We ran DFT (PBEsol) on Al4As3Sb [P-4m2] and found that its mean atomic volume is 24.3 A^3/atom.
We ran r2SCAN+D3(BJ) on NbPt$_{2}$S$_{3}$Se$_{3}$ [P3m1] and found that its formation energy from the elements is -0.64 eV/atom.